Computed values

[r2SCAN+U] Na2Li3FeO4 in Pnnm: Vzz(Fe) = 3.40 ×10²¹ V/m², EFG asymmetry parameter η at the Fe site = 0.98